{"formula": "gas-phase dissociation SiF2(NHMe) → SiF(NHMe) + F", "xc": "CCSD(T)//ωB97X-D3(BJ)", "remark": "not checked against measurements", "dissociation energy at 0 K [eV]": 4.47}
{"formula": "lanthanum aluminum germanide", "sg": "#109", "case": "r2SCAN structure", "xc": "PBEsol + Boltzmann transport with a constant mean free path", "remark": "not checked against measurements", "three-axis average of the transverse orbital MR at a field-mean free path product of 100 T nm [%]": 8.8, "three-axis average of the transverse orbital MR at a field-mean free path product of 1000 T nm [%]": 290, "longitudinal Lorentz-force magnetoresistance Δρ/ρ0 (three-axis mean, B × mean free path = 100 T nm) [%]": 1.9, "longitudinal Lorentz-force magnetoresistance Δρ/ρ0 (three-axis mean, B × mean free path = 1000 T nm) [%]": 20}
{"formula": "regular Si-Si bond with added 2 F near the interface of SiO2 on Si(001) (model 2)", "case": "1.9 Å into the Si from interface 1", "xc": "r2SCAN meta-GGA", "remark": "one site in one model; not checked against measurements", "ΔE_rxn for passivation (ref. molecular F2, EF at Si midgap, neg. = exothermic) [eV]": -8.23, "passivation reaction energy (negative if exothermic) from 2 HF, releasing H2 (Fermi level at mid-gap of Si) [eV]": -2.59}
{"formula": "wurtzite gallium(III) nitride", "sg": "#186", "case": "iron substituting for gallium (Fe_{Ga}), in the growth that favours it most, with chemical potentials relative to the elements of -0.09 eV for Fe and -0.27 eV for Ga", "xc": "r2SCAN with HSE06 band edges", "remark": "not checked against measurements", "charge-state +2 formation energy (EF at the VB maximum) [eV]": 0.73, "charge-state +1 formation energy (EF at the VB maximum) [eV]": 0.88, "charge-state 0 formation energy (EF at the VB maximum) [eV]": 1.42, "charge-state -1 formation energy (EF at the VB maximum) [eV]": 4.46, "defect formation enthalpy with the Fermi energy at midgap [eV]": 1.42}
{"formula": "β-Si3N4", "sg": "P63/m", "case": "interstitial O, net spin 1 μB at charge +1 and 0 μB at charge 0, in a metastable form at charge 0", "xc": "HSE06 hybrid DFT", "offset ΔQ of the potential energy curve minima for charge states +1 and 0 [amu^½ Å]": 1.32, "maximum atomic displacement between charge states +1 and 0 [Å]": 0.16}
{"formula": "c-elemental silicon", "case": "substitutional copper dopant (Cu_{Si}), charge -2, spin 1/2, about Cs symmetry", "xc": "r2SCAN on HSE06 geometries", "total copper spin population [electrons]": 0.21, "total silicon spin population [electrons]": 0.79}
{"formula": "BF3 on the hydroxylated (111) surface of cubic bixbyite Y2O3, 3.1 bridging OH nm⁻²", "case": "coverage 0.52 per nm², intact", "xc": "HSE06-D3//r2SCAN+rVV10", "remark": "not checked against measurements", "electronic adsorption energy ΔE_ads, exothermic negative [eV]": -3.05}
{"formula": "amorphous SiO2 surface with an OH density of 4.1 nm⁻²", "case": "etch step (*O)SiF3 + H2O(g) → *OH + SiF3(OH)(g) (H2O breaking the last Si-O back bond; once the site has reacted with 1 HF), at a site where one Si atom starts bonded to F at 1.56, F at 1.57, F at 1.57, O at 1.59 Å, 1.45 nm² cell", "xc": "transition-state theory on ωB97M-V//r2SCAN+rVV10 with a CCSD(T) cluster correction", "remark": "r2SCAN+rVV10 missed its lab check on barriers; a higher saddle may lie on the way; one patch of a glass that a learned potential made; one site of one small amorphous model; the surface is metastable, as it has a lower form", "base-10 logarithm of the forward rate per unoccupied site in s⁻¹, from the gas at 1 Torr, 250 °C": -4.5, "base-10 logarithm of the forward rate per unoccupied site in s⁻¹, from the gas at 1 Torr, 600 °C": -1.9, "log10 of the surface reaction rate constant in s⁻¹ at 25 °C, from the adsorbed state": -9.9, "log10 of the surface reaction rate constant in s⁻¹ at 250 °C, from the adsorbed state": -0.5, "log10 of the surface reaction rate constant in s⁻¹ at 600 °C, from the adsorbed state": 4.5}
{"formula": "T-phase (P42/nmc) HfO2 (101) film with 3 layers of metal ions and vacuum on both sides", "case": "indexed on a 3.6 × 3.6 × 5.2 Å cell, bare", "xc": "r2SCAN+rVV10", "remark": "not checked against measurements", "cation sublattice layer spacing L1–L2 (L1 at the surface, both faces averaged) [Å]": 2.873}
{"formula": "scandium-doped wurtzite AlN (16.7% of cation sites)", "case": "(0001) film at -2% biaxial strain, one quasi-random Al40Sc8N48 cell, single domain", "xc": "DFT (PBEsol)", "remark": "not checked against measurements", "elastic stiffness constant C11 [GPa]": 354, "elastic stiffness constant C12 [GPa]": 163, "elastic stiffness constant C13 [GPa]": 128, "elastic stiffness constant C33 [GPa]": 317, "elastic stiffness constant C44 [GPa]": 89}
{"formula": "N on O's site in amorphous InGaZnO4 of low density (4.75 g/cm³)", "case": "at an O site originally bonded to Ga at 1.86 Å, Zn at 1.96 Å, Zn at 2.00 Å, Zn at 2.07 Å, Fermi level at the conduction band minimum, against ½N2 and ½O2", "xc": "DD-PBE0", "remark": "a learned potential made the glass; not checked against measurements, and a related check on crystals missed; a single hole may be bound too weakly; one site in one model", "E_form, charge state 0 [eV]": 5.18}
{"formula": "hydroxylated anatase TiO2(001), with 4.7 terminal OH per nm², after adsorbing 3.1 HF per nm²", "case": "1.28 nm² cell", "xc": "r2SCAN+rVV10", "Q_Bader (mean) of added H bound to 1 O [e]": 0.62, "mean bonded H-O interatomic distance, added H attached to 1 O [Å]": 0.971}
{"formula": "near-interfacial V_O defect with one F atom added, a-HfO2 on a-InGaZnO4", "case": "1.9 Å into the amorphous HfO2 from interface 1", "xc": "r2SCAN meta-GGA", "remark": "one site in one model; includes a wider rearrangement of the stack; a lower structure may be missing; not checked against measurements", "binding energy relative to interstitial F 5.5 Å into amorphous HfO2, bound positive, Fermi level at the amorphous InGaZnO4 valence band edge [eV]": -0.96, "EB, positive when bound, relative to interstitial F 5.5 Å deep in amorphous HfO2, EF at the centre of the amorphous InGaZnO4 gap [eV]": 0.55, "Eb (positive if bound) vs. interstitial F 5.5 Å into amorphous HfO2, EF at the conduction band minimum of amorphous InGaZnO4 [eV]": 0.91}
{"formula": "gaseous GeMe3(OMe)", "case": "name: methoxytrimethylgermane", "xc": "ωB97M-V without VV10//ωB97X-D3(BJ)", "total dipole moment [D]": 1.57}
{"formula": "surface reaction CH3CHCH2_ads → CH3CHCH_ads + H_ads on single-crystal Mo(110)", "xc": "r2SCAN+rVV10//rev-vdW-DF2", "remark": "not checked against measurements", "reaction energy relative to isolated adsorbed species, without coadsorbate interactions [eV]": -0.56}
{"formula": "Ru2Si", "sg": "#62", "case": "freestanding NW (wire axis ∥ [010], D = 0.45 nm), 5 atoms per repeat, as Ru3Si2, 300 K, current along the wire", "xc": "r2SCAN meta-GGA", "remark": "not checked against measurements; magnetic here, unlike the bulk, perhaps spuriously; a lower magnetic state may have been missed", "ballistic Landauer conductance [G₀]": 1.60, "ballistic conductance per unit cross-sectional area [×10¹⁵ S/m²]": 0.762, "ballistic conductance per area normalized to the bulk value": 1.01, "(σ/τ)/(σ/τ)_bulk at equal constant τ": 1.71, "majority-spin ballistic conductance fraction G_maj/(G_maj + G_min) [%]": 39}